Calculated properties

Q: What does r2SCAN give for Be at the Σ9 symmetric tilt boundary with GB plane (114) and tilt axis [1-10] in bcc Mo (substituting on the most compressed Mo site, one solute atom per 0.84 nm²) (remark: this method missed its lab check)?
A: The energy change on moving the solute from a substitutional site in bulk Mo to the segregation site is -1.23 eV.